Calculated properties

| Compound | Space group | Functional | Result |
|---|---|---|---|
| monoclinic Pd<sub>3</sub>Cu<sub>2</sub>Au<sub>2</sub> | C2/m, #12 | r2SCAN | Re ε<sub>r</sub> at 633 nm wavelength -9.0; imaginary dielectric function ε<sub>2</sub>(633 nm) 17 |
| orthorhombic Ba<sub>3</sub>ThSe<sub>5</sub>S<sub>2</sub> | Imm2, #44 | r2SCAN+rVV10 shifted to the HSE06 gap | long-wavelength refractive index 2.37; electronic part of the relative permittivity (ε<sub>el</sub>) 5.60; real part of the complex refractive index at 589 nm 2.52; Δn (long-wavelength limit) 0.103; birefringence Δn at 589 nm 0.109; E<sub>onset</sub> (direct absorption, α = 1/μm) 2.74 eV |
| tetragonal Ti<sub>5</sub>CoZn<sub>4</sub> | P4/mmm, #123 | r2SCAN | perceptual lightness L* 76; a* (CIELAB colour) 1; yellowness (b*) 1; C*<sub>ab</sub> 1 |
| hexagonal Ba<sub>2</sub>CrNbO<sub>6</sub> | P6<sub>3</sub>/mmc, #194 | r2SCAN+U | shear modulus G 91.4 GPa; E 228 GPa; Poisson's coefficient ν 0.25; density 6.35 g cm⁻³; modulus of hydrostatic compression 149 GPa; elastic anisotropy (universal index) 0.02 |
| vacancy-ordered double perovskite Cs<sub>2</sub>ZrCl<sub>6</sub> | - | r2SCAN+rVV10 | electron band mass 2.60 m₀ |
| orthorhombic Eu<sub>2</sub>AuGe<sub>3</sub> | Fmmm, #69 | r2SCAN | reflectance at a wavelength of 450 nm 45 %; reflectance at a wavelength of 550 nm 47 %; reflectance at a wavelength of 633 nm 44 %; reflectance at a wavelength of 650 nm 43 % |
| hexagonal HfNbRh<sub>6</sub> | P-6m2, #187 | r2SCAN | unscreened Drude plasma energy 5.15 eV; minimum principal-axis bare plasma energy ħω_p,min 5.07 eV; lowest plasmon energy 10.57 eV; total solar absorptance of an opaque surface 38 %; daylight transmittance of a 10 nm film 10 %; spectral width of the indefinite-permittivity range 0.00 eV |
| hexagonal Pd<sub>3</sub>Au<sub>3</sub>Zn<sub>2</sub> | P-62m, #189 | r2SCAN | closest Pd–Zn contact distance 2.60 Å; closest Au–Zn contact distance 2.73 Å |
| trigonal K<sub>3</sub>I<sub>2</sub>Br | P-3m1, #164 | r2SCAN shifted to the HSE06 gap+SOC | E<sub>onset</sub> (direct absorption, α = 1/μm) 4.75 eV; calculated blueshift of the absorption onset from the bandgap 0.12 eV; E<sub>onset</sub> (direct absorption, α = 10/μm) 5.92 eV; linear absorption coefficient (direct transitions, 589 nm) 0.00 per μm; ideal solar cell efficiency for a 0.5 μm thick absorber with direct absorption only 0.0 % |
| cubic AcMn<sub>3</sub>Ga<sub>4</sub>O<sub>12</sub> | Im-3, #204 | r2SCAN+U shifted to the HSE06 gap | long-wavelength refractive index 2.10; electronic part of the relative permittivity (ε<sub>el</sub>) 4.41; real part of the complex refractive index at 589 nm 2.15; Abbe number V<sub>d</sub> 28; E<sub>onset</sub> (direct absorption, α = 1/μm) 4.37 eV; calculated blueshift of the absorption onset from the bandgap 0.05 eV |
| LaBiSb | Cmcm | r2SCAN+rVV10 | mean La Bader volume 23.8 Å^3; mean Bi Bader volume 36.1 Å^3; mean Sb Bader volume 32.0 Å^3 |
| monoclinic Y<sub>2</sub>Ag<sub>3</sub>BiS<sub>6</sub> | C2/m, #12 | r2SCAN | effective electron mass in the b direction 0.21 m₀; m<sub>e</sub>* (8° from [001]) 1.1 m₀; m<sub>e</sub>* (8° from a*) 6.8 m₀ |
| orthorhombic SrPd<sub>2</sub>In<sub>3</sub> | Cmcm, #63 | r2SCAN | closest Pd–In contact distance 2.69 Å; closest Sr–In contact distance 3.43 Å |
| monoclinic Fe<sub>3</sub>Ga<sub>4</sub> | C2/m, #12 | r2SCAN | 44 component of the elastic stiffness tensor in Voigt notation 85.7 GPa; 55 component of the elastic stiffness tensor in Voigt notation 82.9 GPa; 66 component of the elastic stiffness tensor in Voigt notation 71.2 GPa; 15 component of the elastic stiffness tensor in Voigt notation -9.4 GPa; 25 component of the elastic stiffness tensor in Voigt notation 1.5 GPa; 35 component of the elastic stiffness tensor in Voigt notation 11.2 GPa |
| tetragonal Sr<sub>8</sub>AuSb<sub>5</sub> | I-4, #82 | r2SCAN+rVV10 shifted to the HSE06 gap | calculated blueshift of the absorption onset from the bandgap 0.17 eV; E<sub>onset</sub> (direct absorption, α = 10/μm) 1.50 eV; linear absorption coefficient (direct transitions, 589 nm) 23 per μm; ideal solar cell efficiency for a 0.5 μm thick absorber with direct absorption only 28.3 % |
| cubic Ca<sub>5</sub>B<sub>3</sub>N<sub>6</sub> | Im-3m, #229 | r2SCAN | interband ε<sub>2</sub> at 0.5 eV 20; interband ε<sub>2</sub> at 0.75 eV 4.5; interband ε<sub>2</sub> at 1 eV 1.5; interband ε<sub>2</sub> at 1.25 eV 1.3; interband ε<sub>2</sub> at 1.5 eV 0.71; interband ε<sub>2</sub> at 2 eV 0.55 |
| orthorhombic HfRhZn<sub>2</sub> | Pmmn, #59 | r2SCAN | Re ε<sub>r</sub> at 633 nm wavelength 5.1; imaginary dielectric function ε<sub>2</sub>(633 nm) 22 |
| C19H17Cl2PPd | P-1 | r2SCAN+rVV10 | average partial charge on palladium by Bader partitioning 0.42 e; average partial charge on carbon by Bader partitioning -0.13 e; average partial charge on phosphorus by Bader partitioning 2.02 e; average partial charge on hydrogen by Bader partitioning 0.07 e; average partial charge on chlorine by Bader partitioning -0.50 e |
| monoclinic MoCrC | P2<sub>1</sub>/c, #14 | r2SCAN | magnetic moment per atom 0.0 Bohr magnetons per atom |
| tetragonal Ti<sub>2</sub>Cu<sub>2</sub>Zn | I4/mmm, #139 | r2SCAN | interband ε<sub>2</sub> at 0.5 eV 19; interband ε<sub>2</sub> at 0.75 eV 20; interband ε<sub>2</sub> at 1 eV 41; interband ε<sub>2</sub> at 1.25 eV 45; interband ε<sub>2</sub> at 1.5 eV 33; interband ε<sub>2</sub> at 2 eV 26 |
| monoclinic K<sub>5</sub>NaH<sub>6</sub> | C2/m, #12 | r2SCAN | average partial charge on potassium by Bader partitioning 0.78 e; average partial charge on sodium by Bader partitioning 0.85 e; average partial charge on hydrogen by Bader partitioning -0.79 e |
| tetragonal AgCmTe<sub>2</sub> | P-42<sub>1</sub>m, #113 | r2SCAN+rVV10 | electron band mass 0.58 m₀ |
| monoclinic Sr<sub>3</sub>Co<sub>2</sub>IrO<sub>9</sub> | C2, #5 | r2SCAN+U | bulk-to-shear modulus ratio 2.63; compressional wave velocity 5.87 km/s; transverse speed of sound 2.95 km/s; average speed of sound 3.30 km/s; Debye temperature θ<sub>D</sub> 429 K; theoretical minimum κ<sub>L</sub> 1.2 W m-1 K-1 |
| La2RhPdAs2O2 | P-4m2 | r2SCAN | plasma frequency 3.72 eV; v<sub>F</sub>,rms 5.01 ×10⁵ m/s; λ × ρ<sub>0</sub> 18.1 ×10⁻¹⁶ Ω m²; minimum plasma frequency 0.39 eV; max. plasma freq. 4.55 eV; product of resistivity and electron mean free path along the most favourable axis 12.1 ×10⁻¹⁶ Ω m² |